Computed values

SrLaNi4P4 (strontium lanthanum nickel phosphide) (Cmmm, No. 65)
functional: DFT-r2SCAN
net moment: 0.0 μB/atom

B8Cl2Nb5 (Immm, No. 71)
functional: r2SCAN+rVV10
volume: 12 Å³/atom

Cs2NaGaF6 (cesium sodium gallium fluoride) (Fm-3m, No. 225)
functional: DFT-r2SCAN
static permittivity: 7

2H-I2Pb (P-3m1, No. 164)
functional: rev-vdW-DF2
calculated excess of a free layer's least direct gap over its band gap: 0.35 eV
depth of a free layer's highest filled level below the vacuum's: 6.51 eV
step in the vacuum level across a free layer: 0.00 eV
calculated excess of a free layer's band gap over the crystal's: 0.40 eV
net moment of a free layer: 0 μB per nm²

Sr-Ni-Au compound Sr4NiAu (P21/c, No. 14)
functional: r2SCAN, from the optical spectrum
plasma energy of the free electrons: 2.20 eV

PbPtCl6 (lead platinum chloride) (R-3m, No. 166)
functional: DFT-HSE06
calculated least direct gap: 2.70 eV

CKNO (R-3m, No. 166)
functional: DFT-r2SCAN
density: 1.70 g/cm³
cohesive energy: 5.09 eV/atom

Mn2Fe2N (manganese iron nitride) (P4/mmm, No. 123)
functional: DFT-r2SCAN
spin polarisation of the current: -35 %
lowest plasma frequency of any direction: 2.76 eV
highest plasma frequency of any direction: 2.82 eV
resistivity times mean free path: 19.7 10⁻¹⁶ Ω m²
resistivity times mean free path, along the best axis: 19.0 10⁻¹⁶ Ω m²
resistivity times mean free path, along the worst axis: 20.1 10⁻¹⁶ Ω m²